Simulation summary

C9H13N3O5 (space group P21)
functional: r2SCAN+rVV10
effective mass of electrons along the crystallographic b axis: 5.5 m_e

C12H9N3O2S (space group P-1)
functional: r2SCAN+rVV10
effective electron mass along a direction 3° from [010]: 1.5 m_e
me* (14° from [100]): 26 m_e

Na3LiNp2N6 (space group C2/m)
functional: r2SCAN
effective mass of electrons along the crystallographic b axis: 3.1 m_e
me* (5° from [100]): 3.6 m_e
electron effective mass in a direction tilted 5 degrees from the perpendicular to the ab plane: 9.9 m_e

KNaRuF6 (space group P-31c)
functional: r2SCAN
in-plane electron effective mass m*ab: 34 m_e

O3ScTi (space group R-3)
functional: r2SCAN+U
in-plane electron effective mass m*ab: 4.8 m_e
electron effective mass me* along the c direction: 5.2 m_e

Ag4K2Se3 (space group C2/m)
functional: r2SCAN
effective mass of electrons along the crystallographic b axis: 0.16 m_e
electron effective mass at 9° from [10−1]: 0.27 m_e
electron effective mass at 15° from [101]: 0.35 m_e

KNa2VF6 (space group P21/c)
functional: r2SCAN+U
me* (3° from [100]): 29 m_e

CaLaO6Pu (space group P-31c)
functional: r2SCAN
in-plane electron effective mass m*ab: 47 m_e

Er2EuS4 (space group Pnma)
functional: r2SCAN
effective mass of electrons along the crystallographic b axis: 0.36 m_e
electron effective mass me* along the c direction: 0.75 m_e
effective mass of electrons along the crystallographic a axis: 1.5 m_e

CuPS3 (space group P42/mnm)
functional: r2SCAN
in-plane electron effective mass m*ab: 2.6 m_e
electron effective mass me* along the c direction: 16 m_e

HoK3Pr2Se6 (space group C2/m)
functional: r2SCAN+rVV10
effective mass of electrons along the crystallographic b axis: 0.48 m_e
effective mass of electrons along the crystallographic a axis: 0.48 m_e
effective electron mass along c*: 0.73 m_e

C10H6Br4Cl2HgN2 (space group P-4b2)
functional: r2SCAN+rVV10
in-plane electron effective mass m*ab: 1.9 m_e
electron effective mass me* along the c direction: 3.1 m_e